DFT results

crystal	space group	functional	result
Ir8Li3HgGe4	I4/mmm	PET-OMAD-S (machine-learned potential)	lowest q = 0 optical phonon frequency ν_opt (minus sign if imaginary) 62.51 cm^-1
intermetallic Ir3Ni	No. 123	PET-OMat-S (machine-learned potential)	bulk modulus B_0 294 GPa